Simulation summary

According to HSE, rhombohedral Sn2Al4NiY in R-3m, no. 166 (on the lattice of YNiAl4Ge2) has a density of states within about 0.2 eV of the Fermi energy of 0.169 states/eV per atom.